Task: estimate the DFT (PBEsol) result for a (001) film of PtAs2 (about 11 Å thick, with P for the outermost As).
Answer: average nearest-neighbor distance 2.452 angstrom, thickness between the outermost atoms 9.405 angstrom and distance from a substituted site to the nearest host atom in the film 2.302 angstrom

Q: What does r2SCAN meta-GGA give for fcc scandium(111) (slab thickness = 5.4 Å)?
A: The average nearest-neighbor distance is 3.077 angstrom, the slab thickness between the outermost nuclei is 2.422 angstrom and the shortest interatomic distance is 3.077 angstrom.

Q: What does PBE+D3(BJ) give for a sheet of ScSbSe2Te in R3m (3 layers)?
A: The average nearest-neighbor distance is 2.795 angstrom, the thickness between the outermost atoms is 25.96 angstrom and the mean layer spacing is 9.617 angstrom.

Q: What does DFT (PBEsol) give for Mn3Sn(0001) in P63/mmc (slab thickness = 6.4 Å)?
A: The average nearest-neighbor distance is 2.530 angstrom, the slab thickness between the outermost nuclei is 4.739 angstrom and the shortest interatomic distance is 2.481 angstrom.

Q: What does PBE+D3(BJ) give for a sheet of SnP2S6 in R3 (2 layers)?
A: The average nearest-neighbor distance is 2.095 angstrom, the thickness between the outermost atoms is 9.745 angstrom and the mean layer spacing is 6.425 angstrom.

Task: estimate the DFT (PBEsol) result for a thin (0001)-oriented layer of tantalum disilicide (TaSi2) (thickness ≈ 9 Å, Al substituted for the outermost Si).
Answer: average nearest-neighbor distance 2.594 angstrom, thickness between the outermost atoms 6.934 angstrom and distance from a substituted site to the nearest host atom in the film 2.694 angstrom

Task: estimate the DFT (PBE) result for the (100) surface of YSc2In2N5 in C2/m (4.7 Å film).
Answer: average nearest-neighbor distance 2.156 angstrom, slab thickness between the outermost nuclei 3.585 angstrom and shortest interatomic distance 2.042 angstrom

Task: estimate the PBE+D3(BJ) result for a sheet of KYF2I2 in R3m (2 layers).
Answer: average nearest-neighbor distance 2.637 angstrom, thickness between the outermost atoms 18.89 angstrom and mean layer spacing 10.86 angstrom